DFT results

| Formula | Symmetry | Theory | Remark | Result | observed |
|---|---|---|---|---|---|
| roquesite (InCuS2) | - | r2SCAN+rVV10 | the highest polar mode's | Γ-point TO mode frequency 324 cm^-1 | - |
| perovskite CuKF3 | I4/mcm, No. 140 | r2SCAN+D3 | the highest polar mode's | Γ-point TO mode frequency 498 cm^-1 | - |
| inverse spinel Fe2MgO4 | Imma, No. 74 | r2SCAN+D4 | the highest polar mode's | Γ-point TO mode frequency 675 cm^-1 | - |
| rock-salt CaS | Fm-3m, No. 225 | optB86b-vdW | - | Γ-point TO mode frequency 232 cm^-1 | zone-centre TO phonon = 229 cm⁻¹ |
| diamond cubic Si | - | revTPSS | - | Γ-point TO mode frequency 513 cm^-1; LO phonon frequency at Γ 513 cm^-1 | zone-centre TO phonon = 520 cm⁻¹ (bulk, zero pressure, Raman), zone-centre LO phonon = 520 cm⁻¹ (single crystal, wafer substrate, Raman) |
| beta-Cs2SO4 | - | r2SCANh | the highest polar mode's | Γ-point TO mode frequency 1155 cm^-1 | - |
| wurtzite CdS | P63mc | r2SCAN+rVV10 | the highest polar mode's | Γ-point TO mode frequency 237 cm^-1 | zone-centre TO phonon = 240 cm⁻¹ |
| rock-salt RbF | Fm-3m | PET-MAD, harmonic, on a structure that the potential relaxed and DFT didn't | - | Γ-point TO mode frequency 161 cm^-1 | zone-centre TO phonon = 156 cm⁻¹ (infrared reflectivity oscillator fit) |
| zinc-blende InAs | F-43m | r2SCAN+rVV10, harmonic | - | Γ-point TO mode frequency 213 cm^-1 | zone-centre TO phonon = 217 cm⁻¹ (bulk) |
| cubic SrF2 | Fm-3m, No. 225 | rVV10 | - | Γ-point TO mode frequency 220 cm^-1 | zone-centre TO phonon = 217 cm⁻¹ (fluorite, infrared-active F1u mode) |
| rock-salt EuTe | Fm-3m | PBE0 | - | Γ-point TO mode frequency 101 cm^-1 | zone-centre TO phonon = 102.3 cm⁻¹ (IR measurements) |
| InTe | Fm-3m, No. 225 | revPBE | - | Γ-point TO mode frequency 70.8 cm^-1 | - |